Calculated properties

Within r²SCAN, TlLaO [P4/nmm, #129] is found to have a volume-specific absorption cross-section σ_abs/V of a small sphere in H₂O (400–700 nm) of 22 μm²/μm³ and a volume-specific absorption cross-section σ_abs/V of a small sphere in H₂O (700–1350 nm) of 4.8 μm²/μm³. Within r²SCAN, NiSn2 [Cmce, #64] is found to have a volume-specific absorption cross-section σ_abs/V of a small sphere in H₂O (400–700 nm) of 10 μm²/μm³ and a volume-specific absorption cross-section σ_abs/V of a small sphere in H₂O (700–1350 nm) of 4.3 μm²/μm³. Within r²SCAN, YRhSi3 [Cmmm, #65] is found to have a volume-specific absorption cross-section σ_abs/V of a small sphere in H₂O (400–700 nm) of 14 μm²/μm³ and a volume-specific absorption cross-section σ_abs/V of a small sphere in H₂O (700–1350 nm) of 7.9 μm²/μm³. Within r²SCAN, Y3IrAu2 [P4/mmm, #123] is found to have a volume-specific absorption cross-section σ_abs/V of a small sphere in H₂O (400–700 nm) of 26 μm²/μm³ and a volume-specific absorption cross-section σ_abs/V of a small sphere in H₂O (700–1350 nm) of 6.8 μm²/μm³. Within r²SCAN, Ca3AuSi3 [C2/m, #12] is found to have a volume-specific absorption cross-section σ_abs/V of a small sphere in H₂O (400–700 nm) of 13 μm²/μm³ and a volume-specific absorption cross-section σ_abs/V of a small sphere in H₂O (700–1350 nm) of 6.5 μm²/μm³. TiPt12Ga3 [P4/mmm, #123] was studied in r²SCAN, where its volume-specific absorption cross-section σ_abs/V of a small sphere in H₂O (400–700 nm) equals 8.5 μm²/μm³ and its volume-specific absorption cross-section σ_abs/V of a small sphere in H₂O (700–1350 nm) equals 2.8 μm²/μm³. Within r²SCAN, MgNbIrCu [F-43m, #216] is found to have a volume-specific absorption cross-section σ_abs/V of a small sphere in H₂O (400–700 nm) of 12 μm²/μm³ and a volume-specific absorption cross-section σ_abs/V of a small sphere in H₂O (700–1350 nm) of 3.8 μm²/μm³. L12 Ni3Ga was studied in r²SCAN, where its volume-specific absorption cross-section σ_abs/V of a small sphere in H₂O (400–700 nm) equals 18 μm²/μm³ and its volume-specific absorption cross-section σ_abs/V of a small sphere in H₂O (700–1350 nm) equals 2.9 μm²/μm³. Within r²SCAN, Mg8GaSn2 [C2/m, #12] is found to have a volume-specific absorption cross-section σ_abs/V of a small sphere in H₂O (400–700 nm) of 8.6 μm²/μm³ and a volume-specific absorption cross-section σ_abs/V of a small sphere in H₂O (700–1350 nm) of 3.6 μm²/μm³. Zr2NiRu [P4/mmm, #123] was studied in r²SCAN, where its volume-specific absorption cross-section σ_abs/V of a small sphere in H₂O (400–700 nm) equals 13 μm²/μm³ and its volume-specific absorption cross-section σ_abs/V of a small sphere in H₂O (700–1350 nm) equals 5.5 μm²/μm³. Within r²SCAN, MgAgGa14 [P4/mmm, #123] is found to have a volume-specific absorption cross-section σ_abs/V of a small sphere in H₂O (400–700 nm) of 2.6 μm²/μm³ and a volume-specific absorption cross-section σ_abs/V of a small sphere in H₂O (700–1350 nm) of 0.68 μm²/μm³. Within r2SCAN+rVV10, La2PtTe [P6_3/mmc, #194] is found to have a volume-specific absorption cross-section σ_abs/V of a small sphere in H₂O (400–700 nm) of 11 μm²/μm³ and a volume-specific absorption cross-section σ_abs/V of a small sphere in H₂O (700–1350 nm) of 11 μm²/μm³. Within r²SCAN, ScPd9In2 [P4/mmm, #123] is found to have a volume-specific absorption cross-section σ_abs/V of a small sphere in H₂O (400–700 nm) of 14 μm²/μm³ and a volume-specific absorption cross-section σ_abs/V of a small sphere in H₂O (700–1350 nm) of 5.3 μm²/μm³. Within r2SCAN+rVV10, Ba2Ag3SnBi4 [P-4m2, #115] is found to have a volume-specific absorption cross-section σ_abs/V of a small sphere in H₂O (400–700 nm) of 15 μm²/μm³ and a volume-specific absorption cross-section σ_abs/V of a small sphere in H₂O (700–1350 nm) of 6.1 μm²/μm³. Within r²SCAN, Y3AuC2 [P63/mmc] is found to have a volume-specific absorption cross-section σ_abs/V of a small sphere in H₂O (400–700 nm) of 18 μm²/μm³ and a volume-specific absorption cross-section σ_abs/V of a small sphere in H₂O (700–1350 nm) of 2.0 μm²/μm³. Within r²SCAN, Y6Pt13Ga4 [Im-3m, #229] is found to have a volume-specific absorption cross-section σ_abs/V of a small sphere in H₂O (400–700 nm) of 15 μm²/μm³ and a volume-specific absorption cross-section σ_abs/V of a small sphere in H₂O (700–1350 nm) of 4.4 μm²/μm³.